Simulation summary

Task: estimate the r²SCAN result for oxygen-vacancy–sulfur complex near the interface of an amorphous Al2O3 film on amorphous InGaZnO4 (depth in a-Al2O3 = 0.6 Å, relative to interface 1) (remark: one site in one model; a lower structure may be missing; includes a wider rearrangement of the stack; its depth differs with its charge; not checked against measurements).
Answer: binding energy (positive if bound) relative to a free S atom (Fermi level at the VBM of amorphous InGaZnO4) 2.81 eV and binding energy (positive if bound) relative to a free S atom (Fermi level at mid-gap of amorphous InGaZnO4) 1.30 eV